Calculated properties

1. Si<sub>36</sub>O<sub>75</sub>H<sub>6</sub> model of amorphous SiO<sub>2</sub> with a 1:6 OH-to-Si ratio, one He atom: rev-vdW-DF2 on r2SCAN+rVV10 geometries (remark: not checked against measurements; the glass is a bond-switching model) solution energy E<sub>sol</sub> at the lowest-energy site (gas-phase reference, negative = bound, median over 5 simulation cells) -0.06 eV
2. hydrogenated amorphous carbon (a-C:H, 36 at.% H, C<sub>96</sub>H<sub>54</sub> cell), one NH3 molecule: PBE0-D3(BJ) on r2SCAN+rVV10 geometries (remark: not checked against measurements; the glass is a bond-switching model; for the intact gas, which may also react with the glass) solution energy E<sub>sol</sub> at the lowest-energy site (gas-phase reference, negative = bound, median over 5 simulation cells) -0.41 eV
3. amorphous Si4O5N2, one N2 molecule: r2SCAN on r2SCAN+rVV10 geometries (remark: not checked against measurements; a learned potential made the glass) solution energy E<sub>sol</sub> at the lowest-energy site (gas-phase reference, negative = bound, median over 5 simulation cells) 0.18 eV
4. amorphous SiO<sub>2</sub> (low density), one Ar atom: rev-vdW-DF2 on r2SCAN+rVV10 geometries (remark: not checked against measurements; the glass is a bond-switching model) solution energy E<sub>sol</sub> at the lowest-energy site (gas-phase reference, negative = bound, median over 5 simulation cells) -0.21 eV
5. phosphosilicate glass (P/Si molar ratio 0.125, simulated as Si<sub>32</sub>P<sub>4</sub>O<sub>74</sub>), one triplet O2 molecule: r2SCAN on r2SCAN+rVV10 geometries (remark: not checked against measurements; the glass is a bond-switching model; the search can miss sites where the gas takes an electron or reacts) solution energy E<sub>sol</sub> at the lowest-energy site (gas-phase reference, negative = bound, median over 5 simulation cells) -0.10 eV
6. methyl-terminated OSG (SiCOH) with Me/Si ≈ 0.67 (Si<sub>27</sub>C<sub>18</sub>O<sub>45</sub>H<sub>54</sub> cell), one He atom: rev-vdW-DF2 on r2SCAN+rVV10 geometries (remark: not checked against measurements; the glass is a bond-switching model) solution energy E<sub>sol</sub> at the lowest-energy site (gas-phase reference, negative = bound, median over 5 simulation cells) -0.05 eV
7. organosilicate glass (SiCOH) with CH2 as a quarter of its bridges (modelled as Si32C16O48H32), one Cl2 molecule: rev-vdW-DF2 on r2SCAN+rVV10 geometries (remark: not checked against measurements; the glass is a bond-switching model; for the intact gas, which may also react with the glass) solution energy E<sub>sol</sub> at the lowest-energy site (gas-phase reference, negative = bound, median over 5 simulation cells) -0.56 eV
8. a-SiC:H (42 at.% H, Si<sub>40</sub>C<sub>44</sub>H<sub>60</sub>), one N2 molecule: r2SCAN on r2SCAN+rVV10 geometries (remark: not checked against measurements; the glass is a bond-switching model) solution energy E<sub>sol</sub> at the lowest-energy site (gas-phase reference, negative = bound, median over 5 simulation cells) 0.27 eV
9. borophosphosilicate glass with three B and two P to 14 Si (modelled as Si28B6P4O75), one HCl molecule: PBE0-D3(BJ) on r2SCAN+rVV10 geometries (remark: not checked against measurements; the glass is a bond-switching model; for the intact gas, which may also react with the glass) solution energy E<sub>sol</sub> at the lowest-energy site (gas-phase reference, negative = bound, median over 5 simulation cells) -0.51 eV
10. amorphous-phase ZrO<sub>2</sub>, one N2 molecule: rev-vdW-DF2 on r2SCAN+rVV10 geometries (remark: not checked against measurements; a learned potential made the glass; for the intact gas, which may also react with the glass) solution energy E<sub>sol</sub> at the lowest-energy site (gas-phase reference, negative = bound, median over 5 simulation cells) 1.17 eV
11. a-SiBCN (8 at.% H, Si<sub>28</sub>B<sub>24</sub>N<sub>54</sub>C<sub>8</sub>H<sub>10</sub> supercell), one N2 molecule: PBE0-D3(BJ) on r2SCAN+rVV10 geometries (remark: not checked against measurements; the glass is a bond-switching model; for the intact gas, which may also react with the glass; in some cells counted from a lower form of the glass) solution energy E<sub>sol</sub> at the lowest-energy site (gas-phase reference, negative = bound, median over 5 simulation cells) -0.33 eV
12. amorphous-phase AlN, one Ne atom: r2SCAN+rVV10 (remark: not checked against measurements; a learned potential made the glass; in some cells counted from a lower form of the glass) solution energy E<sub>sol</sub> at the lowest-energy site (gas-phase reference, negative = bound, median over 5 simulation cells) 1.03 eV, median of the minimum-energy-site solution energies of 5 cells (ZPVE included, free gas as reference, negative means bound) 1.08 eV